First-principles data

At the MACE-MPA-0 (machine-learned potential) level, Sb4SeS in P-3m1 (remark: doubtful: it includes the strain energy of another functional's geometry) shows a formation energy of -0.1 eV/atom.
According to DFT-PBEsol, WNbSi4 (tungsten niobium silicide) in #67 has a formation energy of -0.5 eV/atom.